Calculated properties

α-cristobalite SiO2(101) surface with 4.9 single silanol groups/nm², reaction O-Al(OH)(OiPr)* + H2O → O-Al(OH)2* + iPrOH (co-reactant's ligand exchange; following O-H* + AlMe2(OiPr) → O-AlMe(OiPr)* + CH4 and then O-AlMe(OiPr)* + H2O → O-Al(OH)(OiPr)* + CH4; the grafted Al is bonded to one O and one OH of the surface), 1.63 nm² cell; transition-state theory on HSE06-D3(BJ)//r2SCAN+rVV10 with a CCSD(T) cluster correction (remark: r2SCAN+rVV10 missed its lab check on barriers; the products lie above the transition state); decadic logarithm of the unimolecular rate constant (s⁻¹) for reaction of the adsorbed complex at 100 °C: 8.6; decadic logarithm of the unimolecular rate constant (s⁻¹) for reaction of the adsorbed complex at 200 °C: 9.5; decadic logarithm of the unimolecular rate constant (s⁻¹) for reaction of the adsorbed complex at 300 °C: 10.0; decadic logarithm of the unimolecular rate constant (s⁻¹) for reaction of the adsorbed complex at 400 °C: 10.5